DFT results

AgCu3In (P-1), neutral In vacancy (V_In), 30-atom cell, μi = μi(pure element) by r2SCAN+SOC (remark: doubtful: it includes the strain energy of another functional's geometry) => ΔEf 1.4 eV
Ag3Al5 (Cm) by hybrid DFT (HSE06) (remark: doubtful: it includes the strain energy of another functional's geometry) => formation energy per atom 0.0 eV atom⁻¹
AlGeTe3 (Cmc21), sheet, 2 layers by DFT-LDA => electronic density of states near the Fermi level (within about 0.2 eV) 0.445 states/eV per atom
AuAg4 (I4/mmm) by DFT-LDA => electronic density of states near the Fermi level (within about 0.2 eV) 0.246 states/eV per atom
Ba2C2Br (C2/c) by vdW-DF-cx (remark: doubtful: the average over energy may be far from the value at the Fermi level itself, and can even change the other way) => electronic density of states near the Fermi level (within about 0.4 eV) 0.358 states/eV per atom
Sc4Pt3Ag (R-3m), Sc-site Ta (Ta_Sc) (8-fold site), substituted fraction x = 1/16 by hybrid DFT (HSE06) => electronic density of states near the Fermi level (within about 0.4 eV) 0.500 states/eV per atom
HfZrNb2Sn2 (I4mm), Sn-site Al (Al_Sn) (next to 4 Hf, 4 Nb and 1 Zr), substituted fraction x = 1/10 by DFT (r2SCAN) => a 4.029 angstrom, lattice constant c 15.43 angstrom, ⟨d⟩ from the doped site to its 9 NNs 2.828 angstrom, relative change in mean atomic volume -0.917 %
Cs2Rb2HgBi2 (R-3m) by DFT (r2SCAN) => theoretical band gap Eg 0.7 eV
NiAgCu3 (R3m), (11-20) facet, film 5.2 angstroms in thickness by DFT (PBEsol) => work function φ 4.5 eV
CaMgGe (P4/nmm) by PET-OMat-S+D3(BJ) (machine-learned potential) => compression modulus 47 GPa
Ta3Rh (Pm-3n), neutral Rh vacancy (V_Rh), cell size N_atoms = 32 by DFT (r2SCAN) => electronic density of states near the Fermi level (within about 0.4 eV) 0.708 states/eV per atom
K3BAs2 (C2/c), (110) facet, film 12.6 angstroms in thickness by PET-OMat-S+D3(BJ) (machine-learned potential) => surface energy γ 0.3 J m-2
A15 V3Ir (Pm-3n), Pt substituting for Ir, 25% Pt by DFT (r2SCAN) => electronic density of states near the Fermi level (within about 0.4 eV) 0.837 states/eV per atom
L12 CoPt3, Co-site Cr (Cr_Co), substituted fraction x = 1/8 by hybrid DFT (HSE06) (remark: doubtful) => total magnetic moment per cell 25.87 μ_B
CaVB4 (P6/mmm), vanadium-site Ti (Ti_V), substituted fraction x = 1/4 by DFT (r2SCAN) => ΔE_sub -0.8 eV
K2CoF2Br2 (C2/m) by DFT (PBEsol) => formation energy per atom -1.8 eV atom⁻¹